Calculated properties

At the RPBE level, orthorhombic CsYCdSe₃ (Cmcm, orthorhombic) shows an energy of formation of -1.34 eV/atom.
According to revPBE, fcc Ca has a net moment of 0.00 μB/atom.